## Sn2S3Se (P3m1), nitrogen substitutional on sulfur (site 6 of 6), 1 out of 18
PBE0 results
remark: doubtful
calculated max. energy gap near E_F: 1.815 eV
total spin moment per cell: 1 μB

## TaW3 (Cmmm)
vdW-DF-C09 results
remark: doubtful: it includes the strain energy of another functional's geometry
formation energy from the elements: -0.1 eV atom⁻¹

## Zn2Cd2MgTe5 (010) surface (Imm2), d_slab = 8.9 Å
PBE+D3 results
valence band maximum below the vacuum level: 5.2 eV

## PbSi2Ge3 (010) surface (Imm2), d_slab = 12.2 Å
r²SCAN results
average DOS within approximately ±0.2 eV of the Fermi level: 0.186 states/eV per atom

## Cu2As (P4/nmm), phosphorus substitutional on arsenic, x_P = 25%
GGA-PBEsol results
average DOS within approximately ±0.4 eV of the Fermi level: 0.322 states/eV per atom

## SiGe (Iba2)
GGA-PBEsol results
average DOS within approximately ±0.2 eV of the Fermi level: 0.205 states/eV per atom

## SnMg2SiN4 (100) surface (I-4), d_slab = 9.4 Å
HSE results
electron affinity (EA): 5.2 eV

## cubic argentous oxide, neutral silver vacancy, 24-atom cell, Ag-rich growth conditions
r²SCAN results
remark: doubtful: it includes the strain energy of another functional's geometry
defect formation enthalpy ΔH_f: 0.7 eV

## La4N3H3 (100) surface (P2/m), d_slab = 12.0 Å
GGA-PBEsol results
film thickness t from the outermost nuclear positions: 10.39 angstrom
closest atom–atom distance: 2.152 angstrom

## Co3Ti3GeSi2 (P31m)
GGA-PBEsol results
average DOS within approximately ±0.4 eV of the Fermi level: 0.730 states/eV per atom

## AlRu2Ta (P4/mmm)
MACE-MPA-0 (machine-learned potential) results
mean atomic volume: 15 Å³/atom

## calcia (001) surface, d_slab = 19.4 Å
PBEsol+D3(BJ) results
remark: doubtful: it includes the strain energy of another functional's geometry
surface energy per unit area: 1.2 J m⁻²
measured: CaO (Fm-3m): mean surface energy = 1.37 J/m² (powder, 296 K, surface enthalpy from heat of solution, heat of dissolution)

## InAg (11-20) surface (P3m1), d_slab = 6.5 Å
GGA-PBE results
surface energy per unit area: 0.4 J m⁻²

## Si3C2Ge (P3m1), bismuth substitutional on germanium, 1 out of 4
PET-OMat-S (machine-learned potential) results
ΔE_sub: 2.4 eV

## Bi3SbTe6 (Cm), 2D sheet, 2-layer
LDA results
valence band maximum below the vacuum level: 5.3 eV

## Al3BAs4 (11-20) surface (R3m), d_slab = 5.8 Å
PET-OMAD-S (machine-learned potential) results
surface energy per unit area: 0.6 J m⁻²